DFT results

| Compound | Space group | System | Method | Remark | Result |
|---|---|---|---|---|---|
| Ir | Fm-3m | free-standing 1.52 nm diameter [111] nanowire, 85 atoms per repeat, 300 K, current along the wire | PBEsol on rescaled r²SCAN geometries | not checked against measurements | ballistic conductance 11.0 G₀; ballistic conductance per cross-sectional area 0.474 ×10¹⁵ S/m²; ratio to the bulk's ballistic conductance per area 0.246; ratio to the bulk's conductivity (at the same constant relaxation time) 0.0481 |
| elementary step HfHCl2* → HfHCl* + Cl* at the Hf/N-terminated (100) surface of HfN | - | - | harmonic transition-state theory on RPBE//rev-vdW-DF2 | - | log10 of the forward rate constant in s⁻¹ (200 °C) 5.4; log10 of the forward rate constant in s⁻¹ (300 °C) 6.7; log10 of the forward rate constant in s⁻¹ (400 °C) 7.5; log10 of the backward rate constant in s⁻¹ (300 °C, per site at unit coverages) 7.2 |
| an extra Ni atom in amorphous Ta2O5 | - | charge +2, Fermi level at mid-gap, mean over cells' lowest sites | DD-PBE0 on r²SCAN geometries | not checked against measurements; a learned potential made the glass | solution energy (against a free Ni atom) -5.05 eV |
| NiAl | Pm-3m, cubic | scandium diffusing by the vacancy mechanism, occupying the Ni lattice site, associated with a missing Ni atom | PBEsol on r²SCAN geometries | not checked against measurements; an upper bound; activation energies built on it missed their lab check | migration barrier (in all three dimensions) 2.70 eV; top of the highest hop in which the guest moves (above the lowest guest-vacancy pair) 1.05 eV |
| Ag | Fm-3m | dissolved Li | DFT (r2SCAN) | this method missed its lab check on differences between solutes | equilibrium activation energy of diffusion by vacancies, from its most stable site 1.45 eV |
| vacuum-separated Hf0.5Zr0.5O2 (101) slab containing 6 cation planes and constructed from the tetragonal structure (space group P42/nmc) | - | (hkl) relative to a 3.6 Å × 3.6 Å × 5.2 Å cell, planes alternately Hf and Zr, adsorbate-free, 1 Ba on Hf sites with 1 V_O per 45 Å² cell, dopants in the first cation layer | one-shot HSE06 on r²SCAN+rVV10 orbitals and geometries | not checked against measurements; the doped film is only metastable | solution energy (taking up rock-salt BaO and giving off monoclinic HfO2) -2.051 eV per Ba |
| reaction N2H4* → 2 NH2* on Ru(10-15) precovered with 1.2 dmbd per nm² | - | 1.69 nm² cell, dmbd: 2,3-dimethylbutadiene | harmonic transition-state theory on r²SCAN+rVV10//rev-vdW-DF2 | the same calculation in rev-vdW-DF2 missed its lab check on clean surfaces' barriers | log10 of the forward rate constant in s⁻¹ (200 °C) 8.4; log10 of the forward rate constant in s⁻¹ (300 °C) 9.4; log10 of the forward rate constant in s⁻¹ (400 °C) 10.0; log10 of the backward rate constant in s⁻¹ (300 °C, per site at unit coverages) -15.4 |
| interstitial Pt in amorphous Ni60Nb40 | - | largest interstitial voids as initial sites, relaxed, arithmetic mean over sites | DFT (r2SCAN) | a learned potential made the glass | Bader charge of Pt (at rest) -1.30 e; Bader volume of Pt (at rest) 19.1 Å³; magnetic moment of Pt (at rest) 0 μB; distance from Pt to its nearest atom (at rest) 2.49 Å |
| amorphous In-Zn mixed oxide with a molar In-to-Zn ratio of 2:1 | - | O atom (neighbours Zn at 1.94 Å (which has 4 O), Zn at 1.95 Å (4 O), Zn at 1.96 Å (4 O), Zn at 1.97 Å (4 O); 2.59 Å from the defect) at an O vacancy holding one H (charge +1; as H on metal; the missing O was bonded to 2 In and 2 Zn; nearest metals Zn at 2.2 Å, Zn at 2.3 Å, In at 2.3 Å, In at 2.6 Å and In at 3.0 Å) | LAK on r²SCAN geometries | such values missed their lab check; a learned potential made the glass | quadrupole coupling C_Q of ¹⁷O 0.66 MHz; field-gradient asymmetry η 0.69 |
| α-cristobalite SiO2(101) with 4.9 single silanols per nm² | - | reaction O-InMe(dmp)* + H2O → O-In(OH)(dmp)* + CH4 (co-reactant's ligand exchange; following O-H* + InMe2(dmp) → O-InMe(dmp)* + CH4; the grafted In is bonded to one O of the surface; dmp = 3-dimethylaminopropyl), 1.63 nm² cell | transition-state theory on RPBE//r²SCAN+rVV10 | r2SCAN+rVV10 missed its lab check on barriers | log10 of the rate of crossing the barrier in s⁻¹ (from the gas at 1 Torr, per free site, 100 °C) -10.8; log10 of the rate of crossing the barrier in s⁻¹ (from the gas at 1 Torr, per free site, 200 °C) -8.3; log10 of the rate of crossing the barrier in s⁻¹ (from the gas at 1 Torr, per free site, 300 °C) -6.6; log10 of the rate of crossing the barrier in s⁻¹ (from the gas at 1 Torr, per free site, 400 °C) -5.5; log10 of the rate constant of crossing the barrier in s⁻¹ (from the adsorbed state, 100 °C) -3.2; log10 of the rate constant of crossing the barrier in s⁻¹ (from the adsorbed state, 200 °C) 0.0 |
| CoCp(CO)2 adsorbed on Si(110), with one H on each top Si atom | - | molecularly adsorbed at 0.80 per nm² | ωB97M-V//r²SCAN+rVV10 | not checked against measurements | adsorption energy (negative if bound) -0.49 eV |
| 4H-SiC | P63mc | Ag on Si's site, 4H polytype, charge 0, spin 3/2, on the hexagonal site of Si, about C3v symmetry, nucleus: C with 3 Si at 1.85 Å and 1 Ag at 2.15 Å, 2.15 Å from the atom with the most spin, mean of 4 alike | r²SCAN on HSE06 geometries | in a test radical the isotropic part was over 25% off the all-electron value | isotropic ¹³C hyperfine coupling a 23.3 MHz; axial ¹³C hyperfine coupling b (A∥ = a + 2b) 13.0 MHz |
| zinc-blende CdTe | F-43m | Sr on Cd's site | r²SCAN+rVV10 | - | Bader charge of the Sr atom (defect charge 0) 1.46 e |
| SiO2 on polar GaN surfaces | - | N atom (bonded to 3 Ga at 1.91 Å; 0.0 Å from the defect's centre; 1.1 Å into the GaN from the interface at the N face (000-1) of GaN) at an N dangling bond (backed by three Ga) (charge 0; spin moment 1 μB; 1.1 Å into the GaN from the interface at the N face (000-1) of GaN) in a stack | hybrid DFT (HSE06) | one small model of the interface | intrinsic-atomic-orbital (IAO) charge of N (ground state) -0.57 e |
| amorphous InGaZnO4 generated with a cooling rate of 270 K/ps | - | metal with a share of the trapped electrons at an O vacancy holding one H (charge -1; with two electrons trapped on metals) | r²SCAN ΔSCF | not checked against measurements; a learned potential made the glass; without the cell's charged background, about 0.2 eV higher per unit of positive charge; most sites may ionize in a larger cell; some sites aren't minima in HSE06; most sites include a lasting rearrangement of the glass; most sites are probably less stable than at charge +1 | core-level In 3d binding-energy shift (relative to its element's mean in the defect-free film, mean over 28 sites where that is In) -0.35 eV; core-level In 3d binding-energy shift (relative to its element's mean in the defect-free film, lowest of 28 sites where that is In) -0.99 eV; core-level In 3d binding-energy shift (relative to its element's mean in the defect-free film, highest of 28 sites where that is In) 0.43 eV; core-level In 3d binding-energy shift (relative to its element's mean in the defect-free film, mean over the 10 sites where it's bonded to 3 O) -0.31 eV; core-level In 3d binding-energy shift (relative to its element's mean in the defect-free film, mean over the 9 sites where it's bonded to 4 O) -0.41 eV; core-level In 3d binding-energy shift (relative to its element's mean in the defect-free film, mean over the 7 sites where it's bonded to 5 O) -0.46 eV |
| adsorbed Co(CO)3(NO) splitting into adsorbed Co(CO)2(NO) and adsorbed CO on the Si-terminated (111) facet of CoSi2, precovered with 5.4 CH3 nm⁻² | - | supercell area of 1.12 nm² | rev-vdW-DF2 | the surface itself rearranges | Co-C distance in the transition state (breaking bond) 1.96 Å; magnitude of the transition state's imaginary frequency (rigid slab) 69 cm-1; net Bader charge on the adsorbate in the transition state -1.69 e; zero-point correction to the forward barrier 0.00 eV |
| a 2-atom Ta cluster on Pt(111) | - | lowest flat-lying form | r²SCAN+rVV10 | the program warned about an electronic state | shortest Ta-Ta distance within the cluster 3.19 Å; shortest distance to a surface Pt atom 2.34 Å; net Bader charge on the cluster 2.56 e; net Hirshfeld spin moment on the cluster 0.6 μB; adhesion energy against the free cluster frozen in this shape (positive if bound) 14.06 eV |
| zinc-blende BAs | - | substitutional yttrium on the boron site, defect charge +2, Y in a relaxed off-site position, scattering by free carriers excluded | r²SCAN + T-matrix and Boltzmann transport | this method missed its lab check on dopants that give free carriers; rough, as its electronic state depends on the k-points; sensitive to a small gap between the defect's levels | threshold defect concentration (lowering the lattice thermal conductivity at 300 K by 10%) 2.7e+17 cm⁻³; threshold defect concentration (lowering the lattice thermal conductivity at 300 K by 50%) 2.7e+18 cm⁻³ |
| HfSiO4 | I41/amd | La on Hf's site next to a vacancy of O, charge +2, spin 1/2, about C1 symmetry | r²SCAN on HSE06 geometries | the defect's images may have set the spin's place | net spin on all the Hf atoms -0.02 electrons; net spin on all the La atoms 0.01 electrons; net spin on all the O atoms 1.03 electrons; net spin on all the Si atoms -0.01 electrons |
| gas-phase ion-pair formation e⁻ + Y(NH2)(OiPr)2 → Y(OiPr)2⁺ + NH2⁻ + e⁻ | - | - | ωB97M-V//ωB97X-D3(BJ) | not checked against measurements | thermochemical threshold energy at 0 K 8.72 eV |
| wz-ZnO:Na,Y with 8.33% Na and 8.33% Y as percentages of all cation sites | - | zero stress, single Zn40Na4Y4O48 SQS, homogeneous polarization switching via the nonpolar h-BN-like phase | r²SCAN+rVV10 | this method missed its lab check; real films switch at far lower fields | intrinsic coercive field from the path's steepest slope (forward) 10.6 MV/cm; intrinsic coercive field from the path's steepest slope (backward) 10.3 MV/cm |
| wurtzite ZnO | - | substitutional silver on the zinc site adjacent to substitutional nitrogen on the oxygen site, charge -1, spin 1/2, about C3v symmetry, nucleus: N with 3 Zn at 1.92 Å and 1 Ag at 2.14 Å, part of the defect and with the most spin | hybrid DFT (HSE06) | - | principal ¹⁴N hyperfine value (smallest in size) -5.86 MHz; principal ¹⁴N hyperfine value (middle in size) -5.86 MHz; principal ¹⁴N hyperfine value (largest in size) 75.8 MHz; core-polarization part of the isotropic ¹⁴N hyperfine coupling -28.2 MHz |
| In at the Σ7 (321)[-111] symmetric tilt grain boundary in bcc Mo | - | substituting for Mo 1.8 Å from the boundary plane, one solute atom per 0.93 nm² | DFT (r2SCAN) | this method missed its lab check | segregation energy from a substitutional site in bulk Mo (negative if bound) -0.23 eV |
| non-crystalline In–Ga–Zn oxide with [In]:[Ga]:[Zn] = 3:2:1 | - | O atom (bonded to 3 In and 1 Zn at 2.07 to 2.29 Å), pristine structure from quench run 6 | LAK on r²SCAN geometries | such values missed their lab check; a learned potential made the glass | quadrupole coupling C_Q of ¹⁷O 1.70 MHz |
| Ti5Si3 | P63/mcm, hexagonal | argon hopping between interstitial positions, at the highest saddle for 3D diffusion, Ar coordinated by 5 Ti and 2 Si, host Ti/Si displaced off lattice sites | DFT (r2SCAN) | - | Bader charge of Ar -0.41 e; Bader volume of Ar 14.6 Å³ |
| oxygen atom occupying an interstitial hole at the (101) twin grain boundary in MnP-type NiSi | - | 1.01 nm² per solute atom | RPBE | not checked against measurements; the fracture surfaces are metastable | Rice-Wang change in the work of separation per solute atom (negative if embrittling) (solute at its most stable site on either fracture surface) -1.60 eV |
| GaSb | F-43m | in biaxial tension in (111), equal strains in the plane, free along its normal | HSE06 on r²SCAN geometries | not checked against measurements | ideal biaxial strength (estimated at r2SCAN's peak strain) 9.58 GPa |
| amorphous In-Ga mixed oxide with a molar In-to-Ga ratio of 1:5 | - | O atom (neighbours Ga at 1.84 Å (which has 4 O), Ga at 1.84 Å (4 O), Ga at 1.96 Å (5 O); 2.37 Å from the defect) at an O vacancy (charge +2; the missing O was bonded to 3 Ga; nearest metals Ga at 2.1 Å, Ga at 2.3 Å, Ga at 2.7 Å, Ga at 2.7 Å and Ga at 3.8 Å), 1 eV smearing, energy calibration from the experimental ZnO peak position | LAK with a full core hole on r²SCAN geometries | not checked against measurements; a learned potential made the glass | peak cross-section of the O K-edge absorption (1st of 2 peaks) 1.26 Mb; peak cross-section of the O K-edge absorption (2nd of 2 peaks) 0.63 Mb |
| the gas-phase protolysis PtCl2(CO)2 + CH3CH2OH → Pt(CH3CH2O)Cl(CO)2 + HCl | - | - | ωB97X-D3(BJ) | - | Pt-Cl distance (reacting bond in the first reactant) 2.28 Å; Pt-Cl Mayer bond order (reacting bond in the first reactant) 0.81; Hirshfeld charge on the Pt in the first reactant 0.33 e; H-O distance (reacting bond in the second reactant) 0.96 Å; H-O Mayer bond order (reacting bond in the second reactant) 0.98 |
| non-crystalline In–Ga–Zn oxide with [In]:[Ga]:[Zn] = 3:1:1 | - | Zn atom (with a share of the trapped electrons; neighbours O at 1.91, 1.97 and 2.05 Å; nearest metal In at 2.52 Å; 4.36 Å from the defect) at interstitial H (charge -1; as a hydroxyl; nearest metals In at 2.4 Å, In at 2.7 Å, In at 2.7 Å, In at 3.0 Å and Ga at 3.2 Å) | HSE06 on r²SCAN geometries | such values missed their lab check; a learned potential made the glass; the structure isn't a minimum in HSE06; it may ionize in a larger cell; metals trap two of the electrons, and in HSE06 such forms are almost never as stable as charge +1 | quadrupole coupling C_Q of ⁶⁷Zn -17.6 MHz; field-gradient asymmetry η 0.58 |
| wet chemical oxidation of the Si-Si bond in silicon (cluster model SiHF2-SiH3) by aqueous ClO⁻ | - | 3 additional explicit water molecules, 1 M etchant, stepwise oxidation | ωB97M-V/C-PCM//B3LYP-D4 | this method missed its lab check; the vibrations don't confirm a saddle | Gibbs energy of the first transition state relative to the separated reactants (Si-O forms, 25 °C) 24.9 kJ/mol |
| rutile GeO2 | P42/mnm, tetragonal | substitutional cadmium on the germanium site, charge 0, spin 1, about D2h symmetry, nucleus: Cd with 6 O at 2.04 to 2.06 Å, part of the defect and with the most spin | hybrid DFT (HSE06) | the isotropic part lacks core polarization | isotropic ¹¹¹Cd hyperfine coupling a 429 MHz; axial ¹¹¹Cd hyperfine coupling b (A∥ = a + 2b) 10.5 MHz |